Calculated properties

Task: estimate the r2SCAN result for the (010) surface of PdAu2Sn4 (C2/m) (10.4 Å film).
Answer: calculated energy gap 0.0 eV

Task: estimate the HSE06 result for the (110) surface of Y2ZnIn (Fm-3m) (7.7 Å film) (remark: doubtful: it includes the strain energy of another functional's geometry).
Answer: surface energy per unit area 1.1 J m⁻²

Task: estimate the r2SCAN result for the (010) surface plane of Fe2CoPt3 intermetallic (Cmmm) (5.7 Å film).
Answer: calculated energy gap 0.0 eV

Q: What does PBEsol give for the yttrium copper silicide Y3Cu4Si2 (C2/m)?
A: The V/N is 18 Å3/atom.

Task: estimate the r2SCAN result for the V_W^× defect in Ti3W intermetallic (Cmcm) (32-atom cell).
Answer: greatest distance moved by any host atom 0.306 Å

Q: What does r2SCAN give for the V_Sr^× defect in strontium hafnium phosphide SrHfP2 (R3m) (28-atom cell, from the pure elements)?
A: The defect formation enthalpy ΔH_f is 3.8 eV.

Task: estimate the rev-vdW-DF2 result for the Al_Sn defect (next to 4 Ge) in ordered Sn0.5Ge0.5 (R-3m) (1 in 16).
Answer: density of states within about 0.4 eV of the Fermi energy 0.146 states/eV per atom

Task: estimate the vdW-DF2 result for the V_Al^× defect in Ni3CuAl4 intermetallic (Im-3m) (32-atom cell, from the pure elements) (remark: doubtful: it includes the strain energy of another functional's geometry).
Answer: defect formation enthalpy ΔH_f 1.0 eV

Q: What does r2SCAN give for Hf2Co7NiGa6 (Fmm2)?
A: The V/N is 12 Å3/atom.

Task: estimate the SevenNet-0 (machine-learned potential) result for Co2Pd3Ni4 intermetallic (C2/m).
Answer: formation energy 0.1 eV/atom

Q: What does LDA (VWN) give for ordered MgTe0.75S0.25 (Amm2)?
A: The calculated energy gap is 1.5 eV.

Q: What does HSE06 give for ordered GaP0.5Sb0.5(110) surface (I-42d) (8.2 Å film)?
A: The valence band maximum below the vacuum level is 5.3 eV.